Computed values

Q: What does revPBE give for Na$_2$Cd$_3$Te$_4$ (P-43m, cubic)?
A: The volume is 37 Å3/atom.

Q: What does BLYP give for In$_5$AlP$_6$ (Cm, monoclinic)?
A: The volume is 27 Å3/atom.

Q: What does PBEsol give for GaAl3P2As2 (Pm) (+2.4% uniaxial strain along [001])?
A: The volume is 22 Å3/atom.

Q: What does PBE+D3(BJ) give for Ag$_2$Ga$_2$Se$_3$Te (P3m1, trigonal)?
A: The volume is 23 Å3/atom.